Calculated properties

## MnPt3O6 (Cmmm)
r2SCAN+U results
ΔEf: -1.04 eV/atom

## FeB (Cmcm)
r2SCAN results
ΔEf: -0.27 eV/atom
measured: FeB (Pnma): formation enthalpy -71.13 kJ/mol (298 K)

## Lu2ZrO5 (Cmcm)
r2SCAN results
ΔEf: -3.79 eV/atom

## Ca2HfO4 (Pbca)
r2SCAN results
ΔEf: -3.49 eV/atom

## Sc2SiSe (Cmcm)
r2SCAN results
ΔEf: -1.37 eV/atom

## In6TeO12 (R-3)
r2SCAN results
ΔEf: -1.73 eV/atom

## SmScSi (I4/mmm)
r2SCAN results
ΔEf: -0.72 eV/atom

## CuAuIn2Te2Se2 (C2)
r2SCAN+rVV10 results
ΔEf: -0.34 eV/atom

## Co2RuAl (Fm-3m)
r2SCAN results
ΔEf: -0.24 eV/atom

## Sc3BO6 (Cmc21)
HSE06 results
ΔEf: -3.40 eV/atom

## K2HfSi3O9 (P63/m)
HSE06 results
ΔEf: -2.96 eV/atom

## LuTiTaO6 (P2_1/c)
PBE0 results
ΔEf: -3.32 eV/atom

## Mg2CdO3 (P-3m1)
r2SCAN+rVV10 results
ΔEf: -2.40 eV/atom

## ordered KTe0.5Se1.5 (P2_1/c)
r2SCAN+rVV10 results
ΔEf: -0.83 eV/atom

## P4O3 (Pnma)
HSE06+D3 results
ΔEf: -0.92 eV/atom

## BaCuBi (P6_3/mmc)
r2SCAN+rVV10 results
ΔEf: -0.68 eV/atom